ErPdGa2 (space group Cmcm) / DFT-r2SCAN / Drude plasma frequency 4.58 eV / rms Fermi velocity ⟨v_F²⟩^(1/2) 6.38 ×10⁵ m/s / ρλ 15.6 ×10⁻¹⁶ Ω m² / minimum plasma frequency 4.47 eV / Drude plasma energy (maximum over directions) 4.74 eV / ρ × λ (best axis) 13.8 ×10⁻¹⁶ Ω m²
LaZn (space group Pnma) / DFT-r2SCAN / Drude plasma frequency 3.02 eV / rms Fermi velocity ⟨v_F²⟩^(1/2) 3.86 ×10⁵ m/s / ρλ 22.4 ×10⁻¹⁶ Ω m² / minimum plasma frequency 2.97 eV / Drude plasma energy (maximum over directions) 3.04 eV / ρ × λ (best axis) 21.8 ×10⁻¹⁶ Ω m²
Sr4Au5Zn2 (space group P2/m) / DFT-r2SCAN / Drude plasma frequency 3.95 eV / rms Fermi velocity ⟨v_F²⟩^(1/2) 6.11 ×10⁵ m/s / ρλ 21.0 ×10⁻¹⁶ Ω m² / minimum plasma frequency 3.75 eV / Drude plasma energy (maximum over directions) 4.06 eV / ρ × λ (best axis) 19.7 ×10⁻¹⁶ Ω m²
Hf3Co2Ni (space group Cmmm) / DFT-r2SCAN / Drude plasma frequency 3.43 eV / rms Fermi velocity ⟨v_F²⟩^(1/2) 3.52 ×10⁵ m/s / ρλ 15.9 ×10⁻¹⁶ Ω m² / minimum plasma frequency 1.92 eV / Drude plasma energy (maximum over directions) 4.29 eV / ρ × λ (best axis) 10.3 ×10⁻¹⁶ Ω m²
Mg2IrSn2 (space group C2/m) / DFT-r2SCAN / Drude plasma frequency 4.48 eV / rms Fermi velocity ⟨v_F²⟩^(1/2) 6.75 ×10⁵ m/s / ρλ 17.8 ×10⁻¹⁶ Ω m² / minimum plasma frequency 3.32 eV / Drude plasma energy (maximum over directions) 5.30 eV / ρ × λ (best axis) 13.3 ×10⁻¹⁶ Ω m²
Ca2AgAu3Al4 (space group P-4m2) / DFT-r2SCAN / Drude plasma frequency 5.17 eV / rms Fermi velocity ⟨v_F²⟩^(1/2) 7.16 ×10⁵ m/s / ρλ 13.6 ×10⁻¹⁶ Ω m² / minimum plasma frequency 3.12 eV / Drude plasma energy (maximum over directions) 5.94 eV / ρ × λ (best axis) 10.3 ×10⁻¹⁶ Ω m²
CaPt4In (space group F-43m) / DFT-r2SCAN / Drude plasma frequency 3.91 eV / rms Fermi velocity ⟨v_F²⟩^(1/2) 5.52 ×10⁵ m/s / ρλ 18.7 ×10⁻¹⁶ Ω m²
Sc3Pd4In2 (space group P-3m1) / DFT-r2SCAN / Drude plasma frequency 3.12 eV / rms Fermi velocity ⟨v_F²⟩^(1/2) 3.28 ×10⁵ m/s / ρλ 17.9 ×10⁻¹⁶ Ω m² / minimum plasma frequency 2.44 eV / Drude plasma energy (maximum over directions) 3.40 eV / ρ × λ (best axis) 15.5 ×10⁻¹⁶ Ω m²
Y4Rh3Ga (space group Pmm2) / DFT-r2SCAN / Drude plasma frequency 2.50 eV / rms Fermi velocity ⟨v_F²⟩^(1/2) 2.69 ×10⁵ m/s / ρλ 24.7 ×10⁻¹⁶ Ω m² / minimum plasma frequency 1.81 eV / Drude plasma energy (maximum over directions) 2.80 eV / ρ × λ (best axis) 20.0 ×10⁻¹⁶ Ω m²
Ba3ScIr2O9 (space group P-3m1) / DFT-r2SCAN / Drude plasma frequency 1.24 eV / rms Fermi velocity ⟨v_F²⟩^(1/2) 1.94 ×10⁵ m/s / ρλ 67.8 ×10⁻¹⁶ Ω m² / minimum plasma frequency 1.06 eV / Drude plasma energy (maximum over directions) 1.32 eV / ρ × λ (best axis) 63.7 ×10⁻¹⁶ Ω m²
Ca2NiFeO6 (space group C2/m) / r²SCAN+U / Drude plasma frequency 2.62 eV / rms Fermi velocity ⟨v_F²⟩^(1/2) 3.81 ×10⁵ m/s / ρλ 28.9 ×10⁻¹⁶ Ω m² / minimum plasma frequency 2.26 eV / Drude plasma energy (maximum over directions) 2.86 eV / ρ × λ (best axis) 25.8 ×10⁻¹⁶ Ω m²
La8RuCu2 (space group C2/m) / DFT-r2SCAN / Drude plasma frequency 2.42 eV / rms Fermi velocity ⟨v_F²⟩^(1/2) 2.62 ×10⁵ m/s / ρλ 24.2 ×10⁻¹⁶ Ω m² / minimum plasma frequency 1.89 eV / Drude plasma energy (maximum over directions) 2.72 eV / ρ × λ (best axis) 20.2 ×10⁻¹⁶ Ω m²